Simulation summary

Q: What does HSE06 give for Pt4AlGa3 (space group Im-3m) (remark: doubtful: the cell and its end members may not have kept one structure)?
A: The energy of mixing from PtAl and PtGa in the Pm-3m structure is 7.133 meV/atom.

Q: What does PET-OMat-S (machine-learned potential) give for In3As2 (space group R-3m) (remark: without LO-TO splitting)?
A: The top optical phonon is 119 cm-1.

Task: estimate the PBEsol result for Zn$_2$AgBa (space group Fm$\bar{3}$m).
Answer: density of states within about 0.2 eV of the Fermi level 0.794 states/eV per atom, mean Fermi velocity 4.478 10⁵ m/s, Drude plasma energy (mean over directions) 4.680 eV and resistivity times mean free path, ρλ (mean over directions) 11.01 10⁻¹⁶ Ω m²

Task: estimate the PBEsol result for Mg4MnSe2Te3 (space group Imm2) (remark: not the ground state).
Answer: energy of formation -0.78 eV/atom

Task: estimate the LDA result for γ-gallium selenide (space group R3m) (uniaxial strain ∥ [1$\bar{1}$00]: -2%) (remark: without LO-TO splitting).
Answer: top optical phonon 316 cm-1
Experiment gives unstrained GaSe (γ, R3m) a highest zone-centre phonon of 307.4 cm⁻¹ (single crystal, 298 K, A1 mode, Raman scattering).

Task: estimate the r2SCAN result for BAl$_2$P$_2$As (space group P3m1).
Answer: mean electron mass 0.20 m_e

Q: What does SevenNet-0 (machine-learned potential) give for Ti3Ir2AuGa2Al (space group Amm2)?
A: The lowest optical phonon at the zone centre (negative if imaginary) is 55.12 cm⁻¹.

Task: estimate the HISS result for BeMgSi$_2$As$_4$ (space group I$\bar{4}$).
Answer: mean electron mass 0.34 m_e

Task: estimate the HSE06 result for BaCu2In (space group R-3m).
Answer: bulk modulus 43 GPa

Q: What does HSE06 give for ordered Mg$_{0.5}$Zn$_{0.5}$S$_{0.75}$Se$_{0.25}$ (space group P3m1) (uniaxial strain ∥ [11$\bar{2}$0]: +2%)?
A: The calculated smallest direct gap is 2.867 eV, the energy relative to the unstrained cell is 1.842 meV/atom and the uniaxial stress, positive in tension is 1.323 GPa.

Task: estimate the r2SCAN result for ordered Ga$_{0.75}$Al$_{0.25}$P$_{0.5}$Sb$_{0.5}$ (space group R3m) (remark: without LO-TO splitting).
Answer: top optical phonon 431 cm-1

Task: estimate the rVV10 result for SnPS3 (space group R-3) (-1% uniaxial strain along [11-20]).
Answer: lowest optical phonon at the zone centre (negative if imaginary) 41.39 cm⁻¹

Task: estimate the PBEsol result for ditungsten nitride (W$_2$N) (space group P6$_3$/mmc) (under biaxial strain of +1.6% in the (0001) plane, other dimensions fixed).
Answer: lowest optical phonon at the zone centre (negative if imaginary) 39.06 cm⁻¹

Q: What does vdW-DF-cx give for Zn3MoN4 (space group Pmn21) (-2% biaxial strain in the (001) plane)?
A: The calculated smallest direct gap is 2.354 eV.

Q: What does HSE06 give for ordered Hg$_{0.25}$Cd$_{0.75}$Te (space group Amm2)?
A: The volume is 35.3 Å³/atom.

Task: estimate the PBEsol result for Pt$_3$Pd$_3$La$_4$Ca$_2$ (space group I4/mmm).
Answer: bulk modulus 75 GPa